Calculated properties

a 2-atom Re cluster on α-cristobalite SiO2(101) with 2.4 OSiMe3 and 2.4 OH per nm², lowest form found, unreacted with the surface / HSE06+D3(BJ)//r2SCAN+rVV10 (remark: the same calculation in r2SCAN+rVV10 missed its lab check; an atom lies within the surface; may include a change of the surface itself; rests on an intact structure that is metastable against reacting with the surface) / cluster binding energy per atom vs. separated adatoms on the surface (positive = bound) 1.30 eV / energy required to detach a single atom from the cluster onto the bare surface as an isolated adatom 2.61 eV
manganese at a coherent Σ3 (111)[1-10] twin boundary in face-centered cubic iridium, substitutional solute on the Ir site, 5.21 atoms nm⁻² / PBEsol + Landauer transport (remark: the same calculation in r2SCAN missed its lab check on pure metals' clean boundaries; what a magnetic solute adds depends strongly on the functional; may not be converged) / ΔRA relative to the clean boundary 0.215 fΩ m² / specific resistance (resistance × area) 0.312 fΩ m² / electron reflection coefficient R (mean) 37.4 % / area-normalised Landauer conductance, G/A 1.199 ×10¹⁵ S/m²
amorphous phase of In-Ga-Zn-O with 1:4:1 cation stoichiometry, Ga atom (bonded to 4 O; 3.86 Å from the defect) at an O vacancy (charge +2; the missing O was bonded to 2 In and 1 Ga; nearest metals In at 2.3 Å, Ga at 2.7 Å, In at 2.8 Å, Ga at 3.1 Å and Ga at 3.3 Å) / r2SCAN (remark: not checked against measurements; a learned potential made the glass; without the cell's charged background, about 0.2 eV higher per unit of positive charge; with the core hole its sign may differ) / initial-state gallium 1s core-electron binding energy minus its mean value in the film without defects -0.58 eV / initial-state gallium 1s core-electron binding energy minus that of the same atom without the defect -0.13 eV
third transition state in the aqueous cleavage of the Si-N bond of Si(OSiH3)3-NHSiH3 (a cluster model of silicon oxynitride) by HO2⁻ (keeping its O-O bond), 3 further explicit waters, etchant at 1 mol/L, associative path; at this point: Si-N breaks / B3LYP-D4/C-PCM / distance between the central Si and the leaving N 2.615 angstrom / imag. freq. (abs. value) 96 1/cm
a-Si3N4 whose surface holds 4.3 F and 4.3 NH per nm², surface N atom (bonded to H and 2 Si, and to Al of the adsorbate; 0.8 Å below the adsorbate-free surface's top heavy atom) beside intact adsorbed AlMe3, at a coverage of 0.86/nm² / r2SCAN ΔSCF on r2SCAN+rVV10 geometries (remark: its lab check passed, but had no case like this; one small patch, and a learned potential made the glass; the surface is metastable, as it has a lower form) / N 1s core-level binding energy (CLBE, from the surface's pre-adsorption vacuum level, aligned to one measured peak) 403.46 eV / EB(N 1s) − EB(substrate N 1s) 0.65 eV / initial-state term of ΔEB(N 1s) relative to the substrate line 0.40 eV / final-state component of the N 1s CLS (referenced to the substrate line) 0.25 eV
vapor-phase ligand metathesis of ScBr3 with SiCl4 giving ScBr2Cl and SiBrCl3 / PW6B95-D3(BJ)//ωB97X-D3(BJ) (remark: not checked against measurements) / enthalpy change from reactants to products at 298 K 7.6 kJ mol⁻¹
substitutional tin on an nickel site in a-Ni55W45, averaged over the different sites / RPBE on r2SCAN geometries (remark: not checked against measurements; a learned potential made the glass) / substitution energy with bulk Sn and bulk Ni as reference states 0.95 eV
beta-gallia, substitutional Se on the O site, oxygen site having 3 gallium neighbours, mean distance 1.91 Å, excess of spin-up over spin-down worth 0 μB at charge +4 and 1 μB at charge +3, charge +4 relaxed to a metastable form / HSE06 (remark: it has rearranged away from the named sites; one charge is never the lowest (negative U); an unsure charge correction; the carrier changes its orbital on the way; from an extrapolated curve; such barriers missed their lab check, and real ones can be far lower) / height of the crossing point above the initial-state minimum in the configuration coordinate diagram, electron capture at q = +4 0.07 eV
ZnO (P63mc) with Ge on 2.08% of the Zn sites (8.8×10²⁰ cm⁻³), periodic array of neutral dopants, at the undoped r2SCAN lattice, site symmetry 3m, no spin-orbit coupling / r2SCAN (remark: not checked against measurements) / folding-corrected band slope dE/dk at the Fermi surface relative to the undoped band's 0.99 / spectral weight of the unfolded band at the Fermi surface 93 % / relative Ge weight in the band's Fermi-surface states 2.6 % / percentage contribution of the replaced atom to the undoped band at the Fermi level 0.9 %
OH/4H-SiC(0001) (1 ML, Si on-top sites), band of the Si-O stretch of OH bonded to Si (the higher in wavenumber of 2 such; one mode per cell) at the reacting site before the step O-H* + Hf(NMe2)4 → O-Hf(NMe2)3* + HNMe2, A_cell = 1.0 nm² / rev-vdW-DF2 (remark: not checked against measurements; an idealized termination) / out-of-plane IR intensity per cell 200 km/mol
gas-phase reaction InCp + CH3SH = In(CH3S) + CpH / CCSD(T)//ωB97X-D3(BJ) / enthalpy change from reactants to products at 298 K 55.6 kJ mol⁻¹
amorphous-phase SnO2, one He atom, at one cell's bottleneck, in a ring of 4 Sn and 4 O atoms, centred 1.56 Å from the nearest atom of the undisturbed glass, closest contacts He to O 1.96 Å and He to O 1.98 Å / transition-state theory on r2SCAN+rVV10 (remark: not checked against measurements; a learned potential made the glass; uncertain by an order of magnitude or more; a real film may be far more permeable) / log10 of that cell's dilute-gas permeability in mol/(m s Pa) at 25 °C -44.8 / log10 of that cell's dilute-gas permeability in mol/(m s Pa) at 200 °C -33.2 / log10 of that cell's dilute-gas permeability in mol/(m s Pa) at 400 °C -27.3
oxygen vacancy in amorphous Ga–Zn–O (Ga:Zn = 5:1), mean value over samples / r2SCAN + transition-state theory (remark: a learned potential made the glass; not checked against measurements) / log10 diffusion coefficient (cm²/s) of the defect with charge +2 at T = 100 °C -23.3
Al2O3 on GaN(0001), Ga atom (bonded to 3 N at 1.95 to 1.97 Å and 1 O at 1.96 Å; 5.3 Å from the defect's centre; 0.8 Å into the GaN from the interface at the Ga face (0001) of GaN) at a Ga vacancy (charge 0; spin moment 3 μB; 6.1 Å into the GaN from the interface at the Ga face (0001) of GaN) in a stack / PBEsol ΔSCF on HSE06 geometries (remark: atoms' shifts narrowly missed their lab check; one small model of the interface; the glass has partly ordered; the mean of any spin-split line) / ΔBE (Ga 2p, same atom, with defect minus without) -0.09 eV
an α-In2Se3-type monolayer of Al2S2Se (S-Al-S-Al-Se from the bottom), relaxed from a polar start, fourfold metal below and sixfold above / PBEsol with spin-orbit coupling (remark: not checked against measurements) / valence band maximum at the Γ point with respect to the top-surface vacuum level -6.065 eV / energy of the conduction band bottom at M with the top-side vacuum level set to zero -5.174 eV
near-interface V_N, Si3N4 on the polar faces of Al0.25Ga0.75N, 1.4 Å into the amorphous Si3N4 from interface 2, the N face, (000-1), of Al0.25Ga0.75N against Si3N4, total charge +1, reaction: the N vacancy + H2 → 2 H on its cations / r2SCAN (remark: one path at one site in one model; the bonds that change differ from those named; the reactants have a lower arrangement; only H's modes are counted; not checked against measurements) / zero-point energy correction to the forward activation energy, with hydrogen -0.027 eV / ΔZPE of the forward barrier for D -0.019 eV / zero-point energy correction to the reverse barrier for hydrogen -0.090 eV / zero-point correction to the reverse barrier with deuterium -0.064 eV / ZPE correction to ΔE_rxn with ordinary hydrogen (protium) 0.063 eV / zero-point energy contribution to ΔE of reaction, with deuterium 0.045 eV